Task: estimate the MACE-MPA-0 (machine-learned potential) result for VMnAl in I4mm.
Answer: incompressibility 163 GPa

Task: estimate the GGA-PBEsol result for K2HOCl in P21/m (uniaxially strained by +1% along [001]).
Answer: static dielectric constant ε0 6.9

Task: estimate the HSE03 result for L12 TiRh3 (uniaxial [111] strain of +3%, laterally clamped).
Answer: theoretical band gap Eg 0.00 eV
When unstrained TiRh3 (Pm-3m) is measured, the band gap is 0 eV (a metal, no gap).

Task: estimate the HSEsol result for LuZr3In2 in P-3m1.
Answer: incompressibility 96 GPa

Task: estimate the PET-MAD-S 1.6 (machine-learned potential) result for Pd7Au in Fm-3m.
Answer: longitudinal wave velocity of the polycrystalline aggregate 4.058 km/s, polycrystalline shear wave velocity 1.709 km/s and Debye temperature from elastic constants 231.8 K

Q: What does r2SCAN+D3(BJ)-ATM give for TaZn2Si in P4/mmm?
A: The theoretical band gap Eg is 0.00 eV.

Q: What does GGA-PBEsol give for Ba2SH2 in I4/mmm (remark: without LO-TO splitting)?
A: The highest phonon wavenumber at q = 0 (without LO–TO splitting) is 897 cm-1.

Q: What does r2SCAN meta-GGA give for Ti6Au4InPb in I4/mmm (remark: doubtful: the cells may be in different spin or electronic states, so their differences needn't come from the stated change)?
A: The E_f is -0.28 eV/atom.

Q: What does r2SCAN meta-GGA give for In2NP in R3m?
A: The average DOS within approximately ±0.2 eV of the Fermi level is 0.101 states/eV per atom.

Q: What does AM05 give for Mg3CdO4 in P-6m2?
A: The E_f is -2.28 eV/atom.

Task: estimate the DD-RSH-CAM result for GaAsS4 in I-4.
Answer: theoretical Eg (direct) 3.850 eV

Q: What does GGA-PBEsol give for HfZrN2O in I4mm (remark: doubtful)?
A: The hole effective mass mh* harmonically averaged over directions is 0.583 m₀.